Calculated properties

Task: estimate the DFT (LDA) result for a Hg-for-Zn substitution in ZnGa2SSe3 in No. 1 (1 out of 5).
Answer: calculated widest gap near the Fermi level 1.372 eV and calculated gap between filled and empty levels 1.372 eV

Task: estimate the r²SCAN+SOC result for Rh2Pt in No. 139.
Answer: density of states within about 0.2 eV of the Fermi level 1.469 states/eV per atom and mean Fermi velocity 4.190 10⁵ m/s

Q: What does DFT (LDA) give for the (100) facet of TiWSi4 in No. 12 (13.6 Å thick layer) (remark: doubtful: it includes the strain energy of another functional's geometry)?
A: The surface energy is 1.4 J/m2.

Q: What does rVV10 give for a neutral Al antisite on the P site in Zr6Al2P in No. 157 (calculated in a cell of 54 atoms)?
A: The density of states within about 0.4 eV of the Fermi level is 1.069 states/eV per atom.

Q: What does DFT (LDA) give for a neutral Te antisite on the Ge site in Ag2GeTe3 in No. 8 (30-atom supercell, referenced to the pure elements) (remark: doubtful: it includes the strain energy of another functional's geometry)?
A: The formation energy is 0.8 eV.

Task: estimate the PBEsol+DMFT result for BaMnP2Se8 in No. 147.
Answer: largest lasting moment of a d shell in the paramagnet 3.499 μB and largest instantaneous moment of a d shell 3.699 μB

Task: estimate the hybrid DFT (HSE06) result for a Se-for-As substitution (site 2 of 4) in InGa2Al3As6 in No. 146 (1 out of 24).
Answer: calculated widest gap near the Fermi level 1.554 eV and calculated gap between filled and empty levels 0.000 eV

Q: What does GW (G0W0@r²SCAN) give for Zr3SnO8 in P-43m?
A: The calculated band gap is 5.8 eV.

Q: What does DFT-PBEsol give for Al substituting for Ga (4-fold site) in Y2Ir4NiGa3 in C222 (1 in 9)?
A: The density of states within about 0.4 eV of the Fermi level is 0.650 states/eV per atom.

Q: What does DFT (r2SCAN) give for the (110) facet of Ir4Zn5 in No. 139 (16.9 Å thick layer)?
A: The density of states within about 0.2 eV of the Fermi level is 0.691 states/eV per atom.

Task: estimate the OFR2 result for a Ge-for-In substitution in InGa3 in No. 99 (1 out of 8) (remark: doubtful: it includes the strain energy of another functional's geometry).
Answer: substitution energy 0.5 eV

Q: What does DFT-PBEsol give for the (11-20) surface of TaNbC in P3m1 (7.8 Å film)?
A: The surface energy is 3.5 J/m2.